DFT results

crystal, space group, theory, formation energy [eV/atom], observed
BaCu₂O₂, No. 141, r²SCAN, -1.50, -
LaYNiZn₃, No. 8, PBE, -0.36, -
Ba4Fe6O13, I-43m, r²SCAN+U, -2.18, -
MnW₄I₁₄, No. 8, r²SCAN+U+rVV10, -0.26, -
CsCl-type OsSi, -, r²SCAN, -0.35, OsSi (P213): formation enthalpy -65.2 kJ/mol (298 K)
NbW, Pm-3m, r²SCAN, -0.04, -
Mo₂P₃, No. 187, r²SCAN, -0.61, -
BaTbCuS₃, No. 63, r²SCAN+rVV10, -2.01, -
NaPt₃B, No. 191, r²SCAN, -0.51, -
RbLiTeO₃, No. 173, PBE, -1.49, -
Ta₃SiC, No. 63, r²SCAN, -0.68, -
LaMgAlTe₄, No. 23, r²SCAN, -1.11, -
CsK₃Se₂, No. 164, r²SCAN, -1.26, -
Hf2Ta3Ge3C, P63/mcm, r²SCAN, -0.56, -
MnFeO₃, No. 146, r²SCAN+U, -1.81, -
Rb₂AgIrCl₆, No. 225, r²SCAN+rVV10, -1.39, -